Calculated properties

orthorhombic AuCu₂Pt (Cmmm) by r²SCAN -> interband ε2 (3 eV) 9.7, interband ε2 (5 eV) 5.8